DFT results

## PaUO4 (P4/mmm)
r2SCAN+U results
magnitude of the Pa spin magnetic moment with spin-orbit coupling: 0.32 Bohr magnetons
magnitude of the U spin magnetic moment with spin-orbit coupling: 2.00 Bohr magnetons
total spin magnetic moment with spin-orbit coupling: 2.77 μB per formula unit

## rhombohedral CoNi₂Sn₄ (R3̄m)
r2SCAN meta-GGA results
magnitude of the Co spin magnetic moment with spin-orbit coupling: 1.44 Bohr magnetons

## Ba2Cu3CmO6 (P4/mmm)
r2SCAN+U results
size of the spin moment μS per curium atom with spin-orbit interaction included: 6.30 Bohr magnetons

## RaEuHfSnO6 (F-43m)
r2SCAN meta-GGA results
magnitude of the Eu spin magnetic moment with spin-orbit coupling: 6.87 Bohr magnetons
total spin magnetic moment with spin-orbit coupling: 6.98 μB per formula unit